| formula | symmetry | theory | result |
|---|---|---|---|
| orthorhombic YFeNi4 intermetallic | Cmmm | r²SCAN+SOC | Y orbital moment for magnetization along the c axis -0.007 μB; Fe orbital moment for magnetization along the c axis 0.057 μB; mL(Y) with spins along the a direction -0.007 μB; mL(Fe) with spins along the a direction 0.048 μB |
| V2O5 | Pnma | r²SCAN+rVV10 and r²SCAN | m_pol (holes) 6.3 m₀ |